Simulation summary

Q: What does r2SCAN+U give for Mg4 Mn1 O5 (C2/m)?
A: The avg. Bader vol. (Mg) is 4.5 Å³, the avg. Bader vol. (Mn) is 9.2 Å³ and the avg. Bader vol. (O) is 13.9 Å³.

Task: estimate the r2SCAN result for Ir2 Sc3 Y2 (C2/m).
Answer: avg. Bader vol. (Y) 19.5 Å³, avg. Bader vol. (Sc) 16.1 Å³ and avg. Bader vol. (Ir) 37.1 Å³